Calculated properties

## Ru (0001), bare, inhibitor layer of butylsilane (bound by SiH3(nBu) → SiC4H10* + H2), 1.57 nm² cell
RPBE//r2SCAN+rVV10 results
remark: r2SCAN+rVV10 missed its lab check on layers' densities and losses; some protons have moved
reaction energy per added molecule from 0 to 0.6 per nm²: -1.44 eV
reaction energy per added molecule from 0.6 to 1.3 per nm²: -1.35 eV
reaction energy per added molecule from 1.3 to 1.9 per nm²: -1.27 eV
reaction energy per added molecule from 1.9 to 2.5 per nm²: -1.16 eV
reaction energy per added molecule from 2.5 to 4.4 per nm²: -0.97 eV
reaction energy per added molecule from 4.4 to 5.1 per nm²: -0.25 eV

## clean (100) surface of TiN, inhibitor layer of 1,2,4-triazole (bound by triazole → C2H2N3* + ½ H2), 1.78 nm² cell
optB88-vdW//r2SCAN+rVV10 results
remark: r2SCAN+rVV10 missed its lab check on layers' densities and losses
reaction energy per added molecule from 3.9 to 4.5 per nm²: -1.95 eV
reaction energy per added molecule from 4.5 to 5 per nm²: -1.52 eV
reaction energy per added molecule from 5 to 5.6 per nm²: -1.37 eV
reaction energy per added molecule from 5.6 to 6.2 per nm²: 1.02 eV

## bare monoclinic WO3(001), ordered monolayer of the carboxylic acid C19H38O2 (R-COOH → RCOO* + H*, R = octadecyl, H* on a surface anion)
rev-vdW-DF2 results
remark: not checked against measurements; a small difference, which magnifies errors; at one density or more, protons moved, so the layer isn't quite the equation's product
ΔE_rxn per additional molecule for a coverage change from 1.84 to 3.69 nm⁻² (exothermic if negative): -2.9 eV

## bare α-Al2O3(0001), ordered monolayer of the carboxylic acid C7H6O2 (R-COOH → RCOO* + H*, R = phenyl, H* on a surface anion)
r2SCAN+rVV10 on rev-vdW-DF2 geometries results
remark: not checked against measurements; a small difference, which magnifies errors
ΔE_rxn per additional molecule for a coverage change from 2.56 to 3.41 nm⁻² (exothermic if negative): -2.9 eV
ΔE_rxn per additional molecule for a coverage change from 3.41 to 5.11 nm⁻² (exothermic if negative): -2.4 eV

## amorphous HfO2 surface bearing 6.7 OH groups per nm², inhibitor layer of butylamine (bound by BuNH2 + OH* → C4H10N* + H2O), 1.19 nm² cell
ωB97M-V//r2SCAN+rVV10 results
remark: r2SCAN+rVV10 missed its lab check on layers' densities and losses; one patch of a glass that a learned potential made; the full layer is unfavourable at 200 °C and 100 Pa
reaction energy per added molecule from 3.3 to 4.2 per nm²: 0.27 eV
reaction energy per added molecule from 4.2 to 5 per nm²: 0.93 eV

## bare Cu(111), inhibitor layer of methanesulfonic acid (bound by MeSO3H → CH3SO3* + ½ H2), 1.48 nm² cell
RPBE//r2SCAN+rVV10 results
remark: r2SCAN+rVV10 missed its lab check on layers' densities and losses
reaction energy per added molecule from 4 to 4.7 per nm²: 1.24 eV
reaction energy per added molecule from 4.7 to 5.4 per nm²: 1.84 eV
reaction energy per added molecule from 5.4 to 6.1 per nm²: 3.75 eV

## bare W(110), inhibitor layer of ethanethiol (bound by EtSH → C2H5S* + ½ H2), 1.48 nm² cell
r2SCAN+rVV10 results
remark: this method missed its lab check on layers' densities and losses
reaction energy per added molecule from 4.7 to 5.4 per nm²: -1.92 eV

## bare Mo(110), ordered monolayer of the phosphonic acid C10H6F17O3P (R-PO(OH)2 → RPO3* + H2, R = 1H,1H,2H,2H-perfluorodecyl)
rev-vdW-DF2 results
remark: not checked against measurements; a small difference, which magnifies errors
ΔE_rxn per additional molecule for a coverage change from 2.38 to 2.86 nm⁻² (exothermic if negative): -4.0 eV
ΔE_rxn per additional molecule for a coverage change from 2.86 to 3.58 nm⁻² (exothermic if negative): -4.3 eV

## monoclinic ZrO2(-111), hydroxylated (4.5 bridging OH per nm²), inhibitor layer of acetic acid (bound by AcOH + OH* → C2H3O2* + H2O), 1.33 nm² cell
r2SCAN+rVV10 results
remark: this method missed its lab check on layers' densities and losses
reaction energy per added molecule from 0 to 0.8 per nm²: -1.11 eV
reaction energy per added molecule from 0.8 to 1.5 per nm²: -1.14 eV
reaction energy per added molecule from 1.5 to 2.3 per nm²: -1.16 eV
reaction energy per added molecule from 2.3 to 3 per nm²: -0.53 eV
reaction energy per added molecule from 3 to 3.8 per nm²: -0.75 eV
reaction energy per added molecule from 3.8 to 4.5 per nm²: -0.29 eV

## amorphous Si3N4 with 4.3 NH2 and 4.3 NH per nm², inhibitor layer of imidazole (bound by imidazole → C3H3N2* + H*, opening a bond of the surface), 1.16 nm² cell
rev-vdW-DF2//r2SCAN+rVV10 results
remark: r2SCAN+rVV10 missed its lab check on layers' densities and losses; one more molecule would fit; one patch of a glass that a learned potential made; sensitive to the site; the slab has a lower form; this layer may not form
reaction energy per added molecule from 0.9 to 1.7 per nm²: -1.16 eV
reaction energy per added molecule from 1.7 to 2.6 per nm²: -0.09 eV

## α-quartz SiO2(0001) with 9.7 geminal silanols per nm², ordered monolayer of the silanetriol C6H8O3Si (O-H* + R-Si(OH)3 → O-Si(OH)2R* + H2O, R = phenyl)
BEEF-vdW on rev-vdW-DF2 geometries results
remark: not checked against measurements; the silanes aren't cross-linked; a small difference, which magnifies errors; at one density or more, includes a rearrangement of the surface
ΔE_rxn per additional molecule for a coverage change from 3.25 to 4.87 nm⁻² (exothermic if negative): 0.0 eV

## amorphous TiO2 surface bearing 4.1 OH groups per nm², inhibitor layer of 3-hexyne (bound by hexyne + H* → C6H11*), 1.46 nm² cell
ωB97M-V//r2SCAN+rVV10 results
remark: r2SCAN+rVV10 missed its lab check on layers' densities and losses; one patch of a glass that a learned potential made; sensitive to the site
reaction energy per added molecule from 0 to 0.7 per nm²: -1.82 eV
reaction energy per added molecule from 0.7 to 1.4 per nm²: -1.62 eV
reaction energy per added molecule from 1.4 to 2 per nm²: -1.66 eV
reaction energy per added molecule from 2 to 2.7 per nm²: -1.45 eV
reaction energy per added molecule from 2.7 to 3.4 per nm²: -1.17 eV